Task: estimate the DFT-HSE06 result for O on Se's site in orthorhombic Bi2Se3 (Pnma) (site 4c at 0.22 0.25 0.3).
Answer: charge-state transition level (2+/0) referenced to the VBM 0.61 eV and charge-state transition level (2+/0) under the CBM 0.92 eV

Task: estimate the DFT-HSE06 result for a substitutional oxygen impurity at the nitrogen site in VZn₂N₃ (Cmc2₁) (site multiplicity 8, Wyckoff letter b, coordinates 0.15, 0.18, 0.39) (remark: further charges may be stable).
Answer: charge-state transition level (+/0) referenced to the VBM 1.76 eV and charge-state transition level (+/0) under the CBM 0.58 eV

Task: estimate the r2SCAN with HSE06 band edges result for a substitutional germanium impurity at the zinc site in ZnO (remark: further charges may be stable).
Answer: charge-state transition level (2+/+) referenced to the VBM 2.40 eV, charge-state transition level (2+/+) under the CBM 0.13 eV and charge-state transition level (+/0) under the CBM 0.03 eV

Task: estimate the r2SCAN with HSE06 band edges result for a zinc vacancy in spinel Ga₂ZnO₄.
Answer: charge-state transition level (-/2-) referenced to the VBM 1.95 eV and charge-state transition level (-/2-) under the CBM 2.45 eV

Task: estimate the DFT-r2SCAN result for Sc on Mg's site next to a vacancy of O in MgO (Fm-3m) (remark: at or just beyond a band edge in HSE06).
Answer: charge-state transition level (0/-) referenced to the VBM 5.67 eV

Q: What does DFT-HSE06 give for an oxygen vacancy neighboring a hafnium vacancy in ZrHfO₄ (Pc) (ordered alloy phase) (remark: the host may rearrange around v_Hf–v_O(0))?
A: The charge-state transition level (0/2-) referenced to the VBM is 1.49 eV and the charge-state transition level (0/2-) under the CBM is 4.09 eV.

Task: estimate the DFT-HSE06 result for a nitrogen interstitial neighboring a substitutional scandium impurity at the gallium site in GaN.
Answer: charge-state transition level (2+/+) referenced to the VBM 0.51 eV, charge-state transition level (2+/+) under the CBM 2.69 eV, charge-state transition level (+/0) referenced to the VBM 1.39 eV, charge-state transition level (+/0) under the CBM 1.81 eV, charge-state transition level (0/-) referenced to the VBM 2.40 eV and charge-state transition level (0/-) under the CBM 0.79 eV

Task: estimate the r2SCAN with HSE06 band edges result for a substitutional promethium impurity at the zinc site in AlZnAsS (R3m) (remark: further charges may be stable; 4f levels left out).
Answer: charge-state transition level (+/-) referenced to the VBM 2.14 eV and charge-state transition level (+/-) under the CBM 0.13 eV

Q: What does DFT-r2SCAN give for C on Al's site next to La on Al's site in α-Al2O3 (R-3c) (remark: C_Al–La_Al(-3) has rearranged away from the named sites; C_Al–La_Al(-4) has rearranged away from the named sites; the host may rearrange around C_Al–La_Al(-4); C_Al–La_Al(-4) may not be converged)?
A: The charge-state transition level (3-/4-) referenced to the VBM is 5.72 eV.

Task: estimate the r2SCAN with HSE06 band edges result for a substitutional chlorine impurity at the oxygen site in CaTe₂O₅ (P2₁/c) (Wyckoff position 4e at (0.48, 0.61, 0.09)).
Answer: charge-state transition level (+/0) referenced to the VBM 2.59 eV, charge-state transition level (+/0) under the CBM 2.13 eV, charge-state transition level (0/-) referenced to the VBM 3.02 eV and charge-state transition level (0/-) under the CBM 1.70 eV

Q: What does DFT-HSE06 give for a bismuth interstitial in BiSbTe₃ (R3m) (remark: further charges may be stable)?
A: The charge-state transition level (3+/2+) referenced to the VBM is 0.64 eV, the charge-state transition level (3+/2+) under the CBM is 0.00 eV, the charge-state transition level (2+/+) referenced to the VBM is 0.64 eV, the charge-state transition level (2+/+) under the CBM is 0.00 eV, the charge-state transition level (+/0) referenced to the VBM is 0.64 eV and the charge-state transition level (+/0) under the CBM is 0.00 eV.

Q: What does r2SCAN+rVV10 with HSE06 band edges give for a silicon-on-copper antisite defect in stannite HgCu₂SiTe₄ (I4̄2m)?
A: The charge-state transition level (3+/+) referenced to the VBM is 0.15 eV, the charge-state transition level (3+/+) under the CBM is 0.69 eV, the charge-state transition level (+/-) referenced to the VBM is 0.68 eV and the charge-state transition level (+/-) under the CBM is 0.16 eV.

Task: estimate the r2SCAN+rVV10 with HSE06 band edges result for a substitutional nitrogen impurity at the selenium site in Cd₃Mg₂Se₅ (I4̄m2) (4f position, fractional coordinates 0, 0.5, 0.65) (remark: further charges may be stable).
Answer: charge-state transition level (0/-) referenced to the VBM 0.44 eV and charge-state transition level (0/-) under the CBM 1.82 eV

Q: What does DFT-HSE06 give for interstitial hydrogen in α-V₂O₅?
A: The charge-state transition level (+/0) referenced to the VBM is 2.66 eV and the charge-state transition level (+/0) under the CBM is 0.60 eV.

Q: What does r2SCAN with HSE06 band edges give for O vacancy in BiMg2O2(PO4) (Pnma) (site 8d at 0.0 0.5 0.83) (remark: further charges may be stable)?
A: The charge-state transition level (2+/0) referenced to the VBM is 2.76 eV and the charge-state transition level (2+/0) under the CBM is 2.32 eV.

Q: What does DFT-HSE06 give for a tungsten vacancy in Bi₂WO₁₀Te₂ (C2/c)?
A: The charge-state transition level (0/2-) referenced to the VBM is 1.48 eV, the charge-state transition level (0/2-) under the CBM is 2.43 eV, the charge-state transition level (2-/6-) referenced to the VBM is 1.86 eV and the charge-state transition level (2-/6-) under the CBM is 2.05 eV.

Q: What does DFT-HSE06 give for a nitrogen-on-silicon antisite defect in LiSi₂N₃ (Cmc2₁)?
A: The charge-state transition level (+/0) referenced to the VBM is 1.74 eV, the charge-state transition level (+/0) under the CBM is 4.77 eV, the charge-state transition level (0/-) referenced to the VBM is 2.14 eV, the charge-state transition level (0/-) under the CBM is 4.37 eV, the charge-state transition level (-/2-) referenced to the VBM is 3.84 eV and the charge-state transition level (-/2-) under the CBM is 2.67 eV.

Q: What does r2SCAN with HSE06 band edges give for a substitutional carbon impurity at the oxygen site in PdCaP₂O₇ (Imma) (16j site at (0.22, 0.14, 0.44)) (remark: further charges may be stable)?
A: The charge-state transition level (0/-) referenced to the VBM is 1.57 eV and the charge-state transition level (0/-) under the CBM is 0.81 eV.

Q: What does DFT-HSE06 give for a substitutional fluorine impurity at the selenium site in InBiSe₃ (R3m) (position 3a, x/a = 0, y/b = 0, z/c = 0.82)?
A: The charge-state transition level (+/0) referenced to the VBM is 1.22 eV and the charge-state transition level (+/0) under the CBM is 0.00 eV.

Q: What does r2SCAN with HSE06 band edges give for an oxygen vacancy in layered perovskite Ti₂Ca₃O₇ (position 4a, x/a = 0, y/b = 0.32, z/c = 0.55) (remark: further charges may be stable)?
A: The charge-state transition level (2+/+) referenced to the VBM is 4.05 eV, the charge-state transition level (2+/+) under the CBM is 0.01 eV, the charge-state transition level (+/0) referenced to the VBM is 4.06 eV and the charge-state transition level (+/0) under the CBM is 0.00 eV.

Q: What does DD-RSH-CAM give for a substitutional lithium impurity at the mercury site in Cd₂HgS₃ (Cmc2₁)?
A: The charge-state transition level (+/-) referenced to the VBM is 0.54 eV and the charge-state transition level (+/-) under the CBM is 1.52 eV.

Task: estimate the DFT-HSE06 result for interstitial hydrogen in baddeleyite-type NbON.
Answer: charge-state transition level (+/0) referenced to the VBM 2.74 eV and charge-state transition level (+/0) under the CBM 0.02 eV

Q: What does r2SCAN with HSE06 band edges give for a substitutional fluorine impurity at the sulfur site in Y₂CaS₄ (Pnma) (4c (0.03, 0.25, 0.88)) (remark: further charges may be stable)?
A: The charge-state transition level (+/0) referenced to the VBM is 2.43 eV and the charge-state transition level (+/0) under the CBM is 0.03 eV.

Task: estimate the r2SCAN+rVV10 with HSE06 band edges result for interstitial H in CaYCuTeSe2 (Cmcm) (remark: further charges may be stable).
Answer: charge-state transition level (+/-) referenced to the VBM 0.76 eV and charge-state transition level (+/-) under the CBM 0.71 eV

Q: What does DFT-HSE06 give for a phosphorus vacancy in ZnSiAsP (Cc)?
A: The charge-state transition level (+/-) referenced to the VBM is 0.91 eV and the charge-state transition level (+/-) under the CBM is 0.90 eV.

Task: estimate the DD-RSH-CAM result for Si on N's site in orthorhombic MgSiN2 (Pna21) (site 4a at 0.11 0.16 0.42) (remark: further charges may be stable).
Answer: charge-state transition level (3+/2+) referenced to the VBM 1.33 eV, charge-state transition level (3+/2+) under the CBM 5.12 eV, charge-state transition level (2+/+) referenced to the VBM 1.90 eV, charge-state transition level (2+/+) under the CBM 4.55 eV, charge-state transition level (+/0) referenced to the VBM 2.42 eV and charge-state transition level (+/0) under the CBM 4.03 eV

Task: estimate the r2SCAN with HSE06 band edges result for a germanium-on-nitrogen antisite defect in Ge₂ON₂ (Cmc2₁).
Answer: charge-state transition level (0/-) referenced to the VBM 2.39 eV and charge-state transition level (0/-) under the CBM 2.04 eV

Task: estimate the r2SCAN with HSE06 band edges result for a hafnium vacancy in Hf₃SiO₈ (I4̄2m) (4d position, fractional coordinates 0, 0.5, 0.25) (remark: further charges may be stable).
Answer: charge-state transition level (+/0) referenced to the VBM 1.42 eV, charge-state transition level (+/0) under the CBM 4.90 eV, charge-state transition level (0/-) referenced to the VBM 1.67 eV, charge-state transition level (0/-) under the CBM 4.65 eV, charge-state transition level (-/3-) referenced to the VBM 1.69 eV and charge-state transition level (-/3-) under the CBM 4.63 eV

Q: What does DFT-HSE06 give for a tellurium-on-aluminum antisite defect in Al₂CaTe₄ (P4/nbm) (2d position, fractional coordinates 0.75, 0.25, 0.5) (remark: further charges may be stable)?
A: The charge-state transition level (+/0) referenced to the VBM is 0.97 eV, the charge-state transition level (+/0) under the CBM is 1.01 eV, the charge-state transition level (0/-) referenced to the VBM is 1.28 eV, the charge-state transition level (0/-) under the CBM is 0.70 eV, the charge-state transition level (-/3-) referenced to the VBM is 1.95 eV and the charge-state transition level (-/3-) under the CBM is 0.02 eV.

Q: What does r2SCAN+rVV10 with HSE06 band edges give for a tellurium vacancy in Te₂SO₇ (Pmn2₁) (remark: further charges may be stable; The perfect crystal gains by a distortion that a defect or a carrier set off in another calculation, so it is probably unstable at 0 K, and these numbers are for the undistorted form)?
A: The charge-state transition level (3-/4-) referenced to the VBM is 1.77 eV and the charge-state transition level (3-/4-) under the CBM is 2.68 eV.

Q: What does DFT-HSE06 give for S vacancy in chalcopyrite AgAlS2 (I-42d)?
A: The charge-state transition level (2+/0) referenced to the VBM is 1.06 eV, the charge-state transition level (2+/0) under the CBM is 2.09 eV, the charge-state transition level (0/-) referenced to the VBM is 2.65 eV and the charge-state transition level (0/-) under the CBM is 0.51 eV.

Task: estimate the DFT-HSE06 result for Ta on Al's site in Al7BN8 (Cm) (site 4b at 0.34 0.24 0.17).
Answer: charge-state transition level (2+/+) referenced to the VBM 3.07 eV, charge-state transition level (2+/+) under the CBM 1.98 eV, charge-state transition level (+/0) referenced to the VBM 3.49 eV, charge-state transition level (+/0) under the CBM 1.56 eV, charge-state transition level (0/-) referenced to the VBM 4.17 eV and charge-state transition level (0/-) under the CBM 0.89 eV